DFT results

| Formula | Symmetry | System | Method | Remark | Result |
|---|---|---|---|---|---|
| theta-alumina | - | nitrogen–nitrogen defect pair (NO–NO), charge state -1, S = 1/2, on two O sites coordinated by 3 and 3 Al at average distances of 1.79 and 1.79 Å respectively, approximately C_2h symmetry | PBEsol on HSE06 geometries | this charge is never the stable one | net spin magnetization summed over all Al sites 0.03 electrons; net spin magnetization summed over all N sites 0.89 electrons; net spin magnetization summed over all O sites 0.08 electrons |
| wurtzite AlN | P63mc | Os on Al's site, charge +3, spin 1, about C3v symmetry | DD-PBE0 on HSE06 geometries | - | net spin magnetization summed over all Al sites 0.14 electrons; net spin magnetization summed over all N sites 0.69 electrons; net spin magnetization summed over all Os sites 1.16 electrons |